DFT results

compound & space group & system & theory & remark & result \\
\hline
Ti7Al6 & R-3m & neutral Ti vacancy (16-fold site), 52-atom cell, Ti-rich & LDA & doubtful: it includes the strain energy of another functional's geometry & formation energy 2.93 eV \\
monoclinic Ag$_2$Al(010) surface & P2$_1$/m & 10.4 Å thick film & PET-OMat-S (machine-learned potential) & - & surface energy σ 0.89 J m⁻² \\
monoclinic BiIn$_3$S$_6$(010) surface & P2$_1$/m & 7.7 Å thick film & HSE06 & - & EA 4.53 eV \\
triclinic Hf$_4$AlGaS & P$\bar{1}$ & - & r²SCAN & - & D$_{calc}$ 10.63 g cm⁻³; average distance from each atom to its closest neighbor 2.481 Å; unit-cell edge length a 5.831 Å; cell length b 6.836 Å; c 7.331 Å; nearest-neighbor distance averaged over Ga atoms 2.480 Å \\